DFT results

When Ta2BaO6 (Pbam) is calculated with r2SCAN (remark: no self-trapped carrier was found), the electron self-trapping energy is 0.00 eV.

When Pb2P3O10 (Cm) is calculated with r2SCAN, the ΔH_f is -2.04 eV per atom.

We ran r²SCAN+rVV10 on H at an interstitial site in Hg2MgSe3 (Imm2) (remark: may include the filling of a band) and found that its interstitial hydrogen binding energy is -1.12 eV.

When Al2Mn3B2 (Cmmm) is calculated with r2SCAN, the volume per atom is 10.9 Å^3/atom.